We ran r²SCAN shifted to the HSE06 gap on Sb2(SO4)3 (space group R-3c) and found that its refractive index at 589 nm (across c) is 1.80 and its refractive index at 589 nm (along c) is 1.77.